single gas-phase pair of neutral B and Ag atoms, Φ = V/V$_{C}$, with V$_{C}$ the bare-nucleus Coulomb repulsion, lowest electronic state found
functional: scalar-relativistic r2SCAN
remark: not checked against measurements
φ(r = 0.4 Å): 0.109
φ(r = 0.45 Å): 0.0894
φ(r = 0.5 Å): 0.0745
φ(r = 0.6 Å): 0.0524
φ(r = 0.7 Å): 0.0353
φ(r = 0.8 Å): 0.0232

H interstitial defect in amorphous InGaZnO$_{4}$, cooling rate = 3 K/ps, site mean
functional: HISS
remark: a learned potential made the glass; not checked against measurements
(+1/-1) transition level below the conduction band minimum (only hydride configurations counted for charge -1): -0.59 eV